Simulation summary

Crystal & Symmetry & Method & Elastic Debye temperature [K] & expt. \\
\hline
wurtzite GaN & P63mc & r2SCAN meta-GGA & 632.1 & Debye temperature 600 K (298 K) \\